Cs$_{2}$Cu$_{2}$TiSe$_{4}$ in P4$_{2}$/mcm, at 2 GPa by r2SCAN meta-GGA => calculated minimum direct band gap 1.734 eV
Hf$_{3}$Nb$_{3}$Al$_{2}$C$_{4}$ in P-3m1, +1.5% [0001] uniaxial strain, lateral dimensions fixed by revPBE => DOS near E$_{F}$ (about ±0.4 eV) 0.316 states/eV per atom
hexagonal Ge2Sb2Te5 in P-3m1 by rev-vdW-DF2 => calculated VBM–CBM gap 0.28 eV; vs lab value: optical gap 0.5 eV (hexagonal)
Zr3C2N in P-31m by r²SCAN+D3(BJ)-ATM => DOS near E$_{F}$ (about ±0.4 eV) 0.292 states/eV per atom
MgSnN$_{2}$ in P3m1, at 10 GPa by DFT (PBEsol) (remark: without LO-TO splitting) => highest optical phonon frequency at Γ 695 1/cm
W$_{2}$MoSi$_{6}$ in C2/m by SevenNet-l3i5 (machine-learned potential) (remark: without LO-TO splitting) => highest optical phonon frequency at Γ 481 1/cm
W$_{3}$Ti$_{4}$MoSi$_{8}$ in Pm, (010) biaxial strain, ε = +1.6% by r2SCAN meta-GGA => DOS near E$_{F}$ (about ±0.4 eV) 0.607 states/eV per atom, strain energy per atom 6.086 meV atom⁻¹, average in-plane stress (σ$_{xx}$ + σ$_{yy}$)/2 (tensile > 0) 3.895 GPa
HfSTe, isolated sheet by HSE06 hybrid DFT => calculated minimum direct band gap 1.173 eV